Simulation summary

reaction Ru(PhEt)(chd)(g) + 14 O2(g) → Ru(s) + 14 CO2(g) + 9 H2(g), PhEt: ethylbenzene, chd: 1,3-cyclohexadiene by ωB97M(2) with measured sublimation enthalpies (remark: the same calculation in ωB97M-V missed its lab check) -> reaction enthalpy at 298 K -57.60 eV
reaction MoCp(CO)2(NO)(g) + 3/2 N2H4(g) → Mo(s) + 4 HCN(g) + 3 CO(g) + 7/2 H2(g) by ωB97M(2) with measured sublimation enthalpies (remark: the same calculation in ωB97M-V missed its lab check) -> reaction enthalpy at 298 K 3.29 eV
the reaction Rh(MeCp)(chd)(g) + 24 HCOOH(g) → Rh(s) + 36 CO(g) + 39/2 H2(g) + 12 H2O(g), chd: 1,3-cyclohexadiene by ωB97M(2) with measured sublimation enthalpies (remark: the same calculation in ωB97M-V missed its lab check) -> reaction enthalpy at 298 K 21.67 eV